When conduction electrons in Sb2Se3 (R-3c, #167) is calculated with r2SCAN + spin-orbit coupling (remark: The undoped crystal's own electrons and holes change the coefficient by 10 μV/K or more up to 10¹⁹ per cm³ at 300 K, up to 10²⁰ at 600 K and up to 10²⁰ at 900 K, and the second set's often at heavier doping and lower temperature too. Those values hang on the gap, and on giving electrons and holes the same relaxation time. r2SCAN usually makes a gap too narrow. HSE06 gives these bands a gap of 0.30 eV), the (S²σ/τ)_max at room temperature is 27 ×10¹⁰ W/(m K² s), the (S²σ/τ)_max at T = 600 K is 64 ×10¹⁰ W/(m K² s) and the (S²σ/τ)_max at T = 900 K is 84 ×10¹⁰ W/(m K² s).

When CuAuAl2Te4 (I-4) is calculated with HSE06 + spin-orbit coupling, the undoped thermopower S at 900 K with relaxation time inversely proportional to the DOS is -887 μV/K.

When GaAsO4 (C2221, #20) is calculated with r2SCAN (remark: signs depend on the cell's orientation), the Pockels tensor component r63 (electronic part) is 0.16 pm/V, the Pockels tensor component r52 (electronic part) is 0.16 pm/V and the Pockels tensor component r41 (electronic part) is 0.16 pm/V.

We ran r2SCAN + spin-orbit coupling on conduction electrons in K3B6O10Cl (R3m, #160) and found that its Seebeck coefficient (1e+18 cm⁻³ doping, 900 K) is -558 μV/K, its Seebeck coefficient (1e+19 cm⁻³ doping, 900 K) is -361 μV/K and its Seebeck coefficient (1e+20 cm⁻³ doping, 900 K) is -176 μV/K.

When Sn2OCN2 (Pccn, #56) is calculated with r2SCAN, the pressure derivative of the highest mode frequency is 3.5 cm-1/GPa, the −∂ln ν/∂ln V for the topmost phonon mode is 0.04, the γ_min for phonon modes with ω ≥ 50 cm-1 is -0.16 and the modulus of volume elasticity is 22 GPa.

We ran r2SCAN on Sn2Ga2Ca3SiO12 (I41/acd, #142) (300 K) and found that its 50% thermal conductivity accumulation frequency is 62 1/cm and its 90% thermal conductivity accumulation frequency is 146 1/cm.

When NbIrS4 (Pmn21) is calculated with HSE06 + spin-orbit coupling, the undoped thermopower S at 600 K with relaxation time inversely proportional to the DOS is -339 μV/K and the undoped thermopower S at 900 K with relaxation time inversely proportional to the DOS is -326 μV/K.

When CrAlGeO6 (P42nm, #102) (300 K) is calculated with r2SCAN+U, the lattice thermal conductivity along the a axis is 14 W/(m K), the lattice thermal conductivity κl in the b direction is 14 W/(m K) and the κ_lat (c axis) is 18 W/(m K).